DFT results

| crystal | system | method | remark | result |
|---|---|---|---|---|
| polar o-phase (Pca21) ZrO2 (101) film with 8 layers of metal ions and vacuum on both sides | polar axis c, 1×2 cell, with 1 × (O²⁻ added on the positive face and O²⁻ taken off on the negative face) per 74 Å² cell | PBEsol on r2SCAN+rVV10 geometries | not checked against measurements | surface energy (mean of both faces) 1.61 J/m2; energy relative to the bulk monoclinic (P21/c) phase 519.5 meV per cation; energy of the crystal that it was cut from relative to the bulk monoclinic (P21/c) phase 52.3 meV per cation; energy change from the bare film (per pair of charges put on the faces, negative if favorable) -1.562 eV; vacuum level at the polarization's positive face minus that at its negative face 0.36 eV |
| a free-standing (100) film of 6 cation layers cut from polar orthorhombic (Pca21) HfO2 | polar axis c, with 1 × (O replaced by 2 Cl) on each face per 25 Å² cell | PBEsol on r2SCAN+rVV10 geometries | not checked against measurements | surface energy (mean of both faces, relative to the crystal and free HCl and H2O at 0 K) 1.07 J/m2; energy relative to the bulk monoclinic (P21/c) phase and free HCl and H2O at 0 K 342.3 meV per cation; energy of the crystal that it was cut from relative to the bulk monoclinic (P21/c) phase 60.0 meV per cation; energy change from the bare film (per O replaced by 2 Cl, taking up HCl and giving off H2O, negative if favorable) -0.881 eV; magnitude of the difference between its faces' vacuum levels 0.00 eV |
| vacuum-separated Hf0.5Zr0.5O2 (100) slab containing 6 cation planes and constructed from the nonpolar orthorhombic structure (space group Pbcn) | indexed on a 4.9 × 5.7 × 5.2 Å cell, Hf and Zr in alternate planes, at +1.5% biaxial strain, bare | r2SCAN+rVV10 | not checked against measurements | surface energy (mean of both faces, relative to the equally strained crystal) 2.12 J/m2; energy relative to the bulk monoclinic (P21/c) phase without strain 813.8 meV per cation; energy of the equally strained crystal that it was cut from relative to the bulk monoclinic (P21/c) phase without strain 139.4 meV per cation; magnitude of the difference between its faces' vacuum levels 0.00 eV |